First-principles data

clean nickel (111) surface, ordered monolayer of the thiol C11H24S (R-SH → RS* + ½ H2, R = undecyl), 5.5 molecules per square nanometre, with 2 in the computational cell by BEEF-vdW on rev-vdW-DF2 geometries (remark: this kind of calculation missed its lab check; such changes were mostly too negative) -> ΔΦ -1.70 eV
clean iridium (111) surface, ordered monolayer of the phosphonic acid C6H2F5O3P (R-PO(OH)2 → RPO3H* + ½ H2, R = pentafluorophenyl), 3.93 molecules per square nanometre, with 2 in the computational cell by rev-vdW-DF2 (remark: this kind of calculation missed its lab check; such changes were mostly too negative) -> ΔΦ -0.83 eV
bare Rh(111), ordered monolayer of the thiol C12H23F3S (R-SH → RS* + ½ H2, R = 12,12,12-trifluorododecyl), 3.22 molecules per nm², 1 per cell by BEEF-vdW on rev-vdW-DF2 geometries (remark: this kind of calculation missed its lab check; such changes were mostly too negative) -> ΔΦ -0.10 eV
bare WC(0001), ending in W, ordered monolayer of the amine C8H19N (R-NH2 → RNH2*, R = octyl), 4.55 molecules per nm², 1 per cell by optB88-vdW on rev-vdW-DF2 geometries (remark: this kind of calculation missed its lab check; such changes were mostly too negative; noisy by about 0.05 eV) -> ΔΦ -2.80 eV
clean GaN(10-10) surface, ordered monolayer of the phosphonic acid C6H7O3P (R-PO(OH)2 → RPO3H* + H*, R = phenyl, H* on a surface anion), 4.06 molecules per square nanometre, with 2 in the computational cell by BEEF-vdW on rev-vdW-DF2 geometries (remark: this kind of calculation missed its lab check; such changes were mostly too negative; protons moved, so the layer isn't quite the equation's product) -> work function shift relative to the uncoated surface, from the vacuum potential step in the absence of band bending 0.07 eV
bare β-Ga2O3(010), ordered monolayer of the amine C18H39N (R-NH2 → RNH2*, R = octadecyl), 4.37 molecules per nm², 3 per cell by optB88-vdW on rev-vdW-DF2 geometries (remark: this kind of calculation missed its lab check; such changes were mostly too negative; includes a rearrangement of the surface) -> work function shift relative to the uncoated surface, from the vacuum potential step in the absence of band bending -2.48 eV
clean silver (111) surface, ordered monolayer of the phosphonic acid C6H2F5O3P (R-PO(OH)2 → RPO3H* + ½ H2, R = pentafluorophenyl), 3.97 molecules per square nanometre, with 2 in the computational cell by r2SCAN+rVV10 on rev-vdW-DF2 geometries (remark: this kind of calculation missed its lab check; such changes were mostly too negative) -> ΔΦ 0.87 eV
bare monoclinic ZrO2(001) substrate, ordered monolayer of the phosphonic acid C18H39O3P (R-PO(OH)2 → RPO3H* + H*, R = octadecyl, H* on a surface anion), 3.73 molecules per square nanometre, with 1 in the computational cell by rev-vdW-DF2 (remark: this kind of calculation missed its lab check; such changes were mostly too negative; the surface may rebuild to a lower form; includes a rearrangement of the surface) -> work function shift relative to the uncoated surface, from the vacuum potential step in the absence of band bending -1.28 eV
clean MgO(100) surface, ordered monolayer of the thiol C10H5F17S (R-SH → RS* + H*, R = 1H,1H,2H,2H-perfluorodecyl, H* on a surface anion), 2.84 molecules per square nanometre, with 1 in the computational cell by r2SCAN+rVV10 on rev-vdW-DF2 geometries (remark: this kind of calculation missed its lab check; such changes were mostly too negative; protons moved, so the layer isn't quite the equation's product) -> work function shift relative to the uncoated surface, from the vacuum potential step in the absence of band bending -0.21 eV
bare Co(0001), ordered monolayer of the alcohol C18H38O (R-OH → RO* + ½ H2, R = octadecyl), 3.81 molecules per nm², 1 per cell by r2SCAN+rVV10 on rev-vdW-DF2 geometries (remark: this kind of calculation missed its lab check; such changes were mostly too negative) -> ΔΦ -1.89 eV
bare Pt(111), ordered monolayer of the phosphonic acid C11H25O3P (R-PO(OH)2 → RPO3H* + ½ H2, R = undecyl), 3.75 molecules per nm², 1 per cell by optB88-vdW on rev-vdW-DF2 geometries (remark: this kind of calculation missed its lab check; such changes were mostly too negative; noisy by about 0.05 eV) -> ΔΦ -1.68 eV
clean rutile SnO2 (110) surface, ordered monolayer of C6H6O (R-OH → RO* + H*, R = phenyl, H* on a surface anion), 2.33 molecules per square nanometre, with 1 in the computational cell by r2SCAN+rVV10 on rev-vdW-DF2 geometries (remark: this kind of calculation missed its lab check; sensitive to the slab's thickness; such changes were mostly too negative) -> work function shift relative to the uncoated surface, from the vacuum potential step in the absence of band bending -1.41 eV
clean ruthenium (0001) surface, ordered monolayer of C6H6O (R-OH → RO* + ½ H2, R = phenyl), 3.17 molecules per square nanometre, with 1 in the computational cell by r2SCAN+rVV10 on rev-vdW-DF2 geometries (remark: this kind of calculation missed its lab check; such changes were mostly too negative; a ring has leant over, and binds through its carbons) -> ΔΦ -1.42 eV
clean RuO2(110) surface, ordered monolayer of the thiol C18H38S (R-SH → RS* + H*, R = octadecyl, H* on a surface anion), 3.4 molecules per square nanometre, with 2 in the computational cell by BEEF-vdW on rev-vdW-DF2 geometries (remark: this kind of calculation missed its lab check; r2SCAN+rVV10's magnetism here may be an artefact; such changes were mostly too negative; without spin, though the layer may be magnetic) -> ΔΦ -0.86 eV
clean NiAl(110) surface, ordered monolayer of the phosphonic acid C4H11O3P (R-PO(OH)2 → RPO3H* + ½ H2, R = butyl), 4.33 molecules per square nanometre, with 1 in the computational cell by rev-vdW-DF2 (remark: this kind of calculation missed its lab check; such changes were mostly too negative) -> ΔΦ -1.92 eV
bare wurtzite ZnO(10-10), ordered monolayer of the thiol C11H22S (R-SH → RS* + H*, R = undec-10-enyl, H* on a surface anion), 2.98 molecules per nm², 1 per cell by optB88-vdW on rev-vdW-DF2 geometries (remark: this kind of calculation missed its lab check; such changes were mostly too negative) -> work function shift relative to the uncoated surface, from the vacuum potential step in the absence of band bending -1.04 eV
bare Al(111), ordered monolayer of the phosphonic acid C18H39O3P (R-PO(OH)2 → RPO3H* + ½ H2, R = octadecyl), 4.15 molecules per nm², 2 per cell by rev-vdW-DF2 (remark: this kind of calculation missed its lab check; such changes were mostly too negative; a thicker slab binds a little more weakly) -> ΔΦ -1.74 eV
clean tantalum (110) surface, ordered monolayer of the carboxylic acid C12H25NO2 (R-COOH → RCOO* + ½ H2, R = 11-aminoundecyl), 5.21 molecules per square nanometre, with 2 in the computational cell by rev-vdW-DF2 (remark: this kind of calculation missed its lab check; such changes were mostly too negative; a carboxylate has bent over, and binds through its carbon too) -> ΔΦ -1.56 eV
clean gold (111) surface, ordered monolayer of the carboxylic acid C11H5F17O2 (R-COOH → RCOO* + ½ H2, R = 1H,1H,2H,2H-perfluorodecyl), 2.29 molecules per square nanometre, with 1 in the computational cell by BEEF-vdW on rev-vdW-DF2 geometries (remark: this kind of calculation missed its lab check; such changes were mostly too negative; without the herringbone reconstruction) -> ΔΦ 0.86 eV
clean rhenium (0001) surface, ordered monolayer of the thiol C8H18S (R-SH → RS* + ½ H2, R = octyl), 5.08 molecules per square nanometre, with 1 in the computational cell by BEEF-vdW on rev-vdW-DF2 geometries (remark: this kind of calculation missed its lab check; such changes were mostly too negative) -> ΔΦ -1.58 eV
bare RuAl(110), ordered monolayer of the sulfonic acid C10H5F17O3S (R-SO3H → RSO3* + ½ H2, R = 1H,1H,2H,2H-perfluorodecyl), 3.19 molecules per nm², 2 per cell by r2SCAN+rVV10 on rev-vdW-DF2 geometries (remark: this kind of calculation missed its lab check; r2SCAN+rVV10's magnetism here may be an artefact; such changes were mostly too negative) -> ΔΦ 0.51 eV
bare tetragonal SrTiO3(001), TiO2-ended, ordered monolayer of the phosphonic acid C10H6F17O3P (R-PO(OH)2 → RPO3H* + H*, R = 1H,1H,2H,2H-perfluorodecyl, H* on a surface anion), 2.2 molecules per square nanometre, with 2 in the computational cell by r2SCAN+rVV10 on rev-vdW-DF2 geometries (remark: this kind of calculation missed its lab check; such changes were mostly too negative) -> work function shift relative to the uncoated surface, from the vacuum potential step in the absence of band bending 0.04 eV
β-Si3N4(0001) with 6.0 OH and 6.0 NH per nm², ordered monolayer of the silanetriol C6H3F5O3Si (O-H* + R-Si(OH)3 → O-Si(OH)2R* + H2O, R = pentafluorophenyl), 2 molecules per nm², 1 per cell by optB88-vdW on rev-vdW-DF2 geometries (remark: this kind of calculation missed its lab check; such changes were mostly too negative; the silanes aren't cross-linked) -> work function shift relative to the uncoated surface, from the vacuum potential step in the absence of band bending -1.21 eV
bare AlN(10-10), ordered monolayer of the carboxylic acid C13H23F3O2 (R-COOH → RCOO* + H*, R = 12,12,12-trifluorododecyl, H* on a surface anion), 4.32 molecules per nm², 2 per cell by optB88-vdW on rev-vdW-DF2 geometries (remark: this kind of calculation missed its lab check; such changes were mostly too negative) -> work function shift relative to the uncoated surface, from the vacuum potential step in the absence of band bending 0.36 eV